First-principles data

crystal; system; theory; remark; result
amorphous Ga-Zn oxide (Ga:Zn = 2:1); "O atom (bonded to 1 Ga and 2 Zn; 3.15 Å from the defect) at an O vacancy holding one H (charge +1; as H on metal; the missing O was bonded to 2 Ga and 1 Zn; nearest metals Ga at 1.7 Å, Zn at 3.0 Å, Ga at 3.0 Å, Ga at 3.2 Å and Ga at 3.5 Å)"; r2SCAN; "such values missed their lab check; a learned potential made the glass; includes a lasting rearrangement of the glass"; "C_Q (e²qQ/h) of ¹⁷O 5.71 MHz; quadrupole asymmetry parameter η 0.53"
amorphous gallium zinc oxide with an atomic Ga:Zn ratio of 1:1; O atom (bonded to 1 Ga and 2 Zn at 1.85 to 1.92 Å), pristine, quenched model 6; r2SCAN; "such values missed their lab check; a learned potential made the glass"; "C_Q (e²qQ/h) of ¹⁷O 5.24 MHz; quadrupole asymmetry parameter η 0.51"
amorphous In-Ga-Zn oxide (In:Ga:Zn = 1:2:1); "O atom (bonded to 2 In, 1 Ga and 1 Zn; 3.46 Å from the defect) at an O vacancy (charge 0; the missing O was bonded to 1 In, 1 Ga and 1 Zn; nearest metals Ga at 1.7 Å, Zn at 1.7 Å, In at 2.9 Å, Ga at 3.1 Å and Ga at 3.2 Å)"; HSE06 on r2SCAN geometries; "such values missed their lab check; a learned potential made the glass; includes a lasting rearrangement of the glass"; C_Q (e²qQ/h) of ¹⁷O 5.13 MHz
amorphous indium gallium oxide with an atomic In:Ga ratio of 1:5; O atom (bonded to 3 Ga at 1.83 to 2.02 Å), pristine, quenched model 6; r2SCAN; "such values missed their lab check; a learned potential made the glass"; "C_Q (e²qQ/h) of ¹⁷O 4.14 MHz; quadrupole asymmetry parameter η 0.80"
amorphous indium gallium zinc oxide with an atomic ratio of In:Ga:Zn = 2:3:1; O atom (bonded to 1 In, 2 Ga and 1 Zn at 1.89 to 2.19 Å), pristine, quenched model 5; HSE06 on r2SCAN geometries; "such values missed their lab check; a learned potential made the glass"; C_Q (e²qQ/h) of ¹⁷O 4.37 MHz
amorphous In-Ga oxide (In:Ga = 1:2); "O atom (bonded to 2 In and 1 Ga; 2.58 Å from the defect) at an O vacancy (charge +2; the missing O was bonded to 2 In and 1 Ga; nearest metals In at 2.1 Å, Ga at 2.2 Å, In at 2.5 Å, In at 2.9 Å and In at 3.1 Å)"; LAK on r2SCAN geometries; "such values missed their lab check; a learned potential made the glass; includes a lasting rearrangement of the glass"; C_Q (e²qQ/h) of ¹⁷O 4.36 MHz
amorphous indium gallium oxide with an atomic In:Ga ratio of 1:1; "O atom (bonded to 3 In and 1 Ga; 2.54 Å from the defect) at interstitial H (charge +1; as a hydroxyl; nearest metals Ga at 2.4 Å, Ga at 2.5 Å, In at 2.6 Å, In at 2.6 Å and In at 2.7 Å)"; HSE06 on r2SCAN geometries; "such values missed their lab check; a learned potential made the glass; the sign means little, as η is near 1"; C_Q (e²qQ/h) of ¹⁷O -2.50 MHz
amorphous indium zinc oxide with an atomic In:Zn ratio of 1:1; "O atom (neighbours Zn at 1.95 Å (which has 4 O), In at 2.07 Å (5 O), In at 2.13 Å (5 O); 3.56 Å from the defect) at an O vacancy (charge 0; the missing O was bonded to 1 In and 3 Zn; nearest metals In at 1.5 Å, Zn at 1.9 Å, Zn at 2.2 Å, Zn at 2.9 Å and Zn at 3.3 Å)"; LAK on r2SCAN geometries; "such values missed their lab check; a learned potential made the glass"; "C_Q (e²qQ/h) of ¹⁷O 4.80 MHz; quadrupole asymmetry parameter η 0.64"
amorphous indium zinc oxide with an atomic In:Zn ratio of 5:1; "O atom (bonded to 4 In; 2.67 Å from the defect) at an O vacancy (charge 0; the missing O was bonded to 4 In; nearest metals In at 1.9 Å, In at 1.9 Å, In at 2.3 Å, In at 2.4 Å and In at 3.8 Å)"; r2SCAN; "such values missed their lab check; a learned potential made the glass; it may ionize in a larger cell"; "C_Q (e²qQ/h) of ¹⁷O -2.37 MHz; quadrupole asymmetry parameter η 0.57"
amorphous indium gallium zinc oxide with an atomic ratio of In:Ga:Zn = 1:1:2; O atom (bonded to 3 In and 1 Ga at 1.92 to 2.20 Å), pristine, quenched model 7; HSE06 on r2SCAN geometries; "such values missed their lab check; a learned potential made the glass"; C_Q (e²qQ/h) of ¹⁷O -2.60 MHz
amorphous indium gallium zinc oxide with an atomic ratio of In:Ga:Zn = 2:1:3; O atom (bonded to 1 In, 1 Ga and 2 Zn at 1.98 to 2.28 Å), pristine, quenched model 6; HSE06 on r2SCAN geometries; "such values missed their lab check; a learned potential made the glass"; C_Q (e²qQ/h) of ¹⁷O 2.26 MHz
amorphous In-Zn oxide (In:Zn = 2:1); "O atom (bonded to 3 In and 1 Zn; 3.88 Å from the defect) at an O vacancy holding two H (charge +2; as one H on metal and a hydroxyl; the missing O was bonded to 4 In; nearest metals In at 1.9 Å, In at 2.0 Å, In at 2.4 Å, In at 2.6 Å and In at 3.3 Å)"; LAK on r2SCAN geometries; "such values missed their lab check; a learned potential made the glass; includes a lasting rearrangement of the glass"; C_Q (e²qQ/h) of ¹⁷O 3.18 MHz
amorphous Ga-Zn oxide (Ga:Zn = 5:1); "O atom (bonded to 3 Ga; 3.38 Å from the defect) at an O vacancy (charge +2; the missing O was bonded to 3 Ga; nearest metals Ga at 1.9 Å, Ga at 2.8 Å, Ga at 2.9 Å, Ga at 3.1 Å and Ga at 3.6 Å)"; LAK on r2SCAN geometries; "such values missed their lab check; a learned potential made the glass; includes a lasting rearrangement of the glass"; C_Q (e²qQ/h) of ¹⁷O 5.26 MHz
amorphous indium gallium zinc oxide with an atomic ratio of In:Ga:Zn = 3:1:1; "O atom (neighbours Ga at 1.90 Å (which has 5 O), In at 2.01 Å (4 O), In at 2.03 Å (5 O); 2.67 Å from the defect) at an O vacancy (charge 0; the missing O was bonded to 4 In; nearest metals In at 1.9 Å, In at 2.3 Å, In at 2.6 Å, In at 2.6 Å and In at 2.8 Å)"; HSE06 on r2SCAN geometries; "such values missed their lab check; a learned potential made the glass; it may ionize in a larger cell"; "C_Q (e²qQ/h) of ¹⁷O 5.94 MHz; quadrupole asymmetry parameter η 0.23"
amorphous indium zinc oxide with an atomic In:Zn ratio of 1:2; "O atom (bonded to 2 In and 2 Zn; to 2 In and 3 Zn without the defect; 3.20 Å from the defect) at an O vacancy holding one H (charge +1; as H on metal; the missing O was bonded to 2 In and 2 Zn; nearest metals Zn at 1.9 Å, In at 2.0 Å, Zn at 2.3 Å, In at 2.4 Å and Zn at 3.3 Å)"; r2SCAN; "such values missed their lab check; a learned potential made the glass"; "C_Q (e²qQ/h) of ¹⁷O 2.85 MHz; quadrupole asymmetry parameter η 0.56"
amorphous indium gallium zinc oxide with an atomic ratio of In:Ga:Zn = 5:1:6; O atom (bonded to 2 In and 1 Zn at 1.95 to 2.11 Å), pristine, quenched model 6; HSE06 on r2SCAN geometries; "such values missed their lab check; a learned potential made the glass"; C_Q (e²qQ/h) of ¹⁷O -5.38 MHz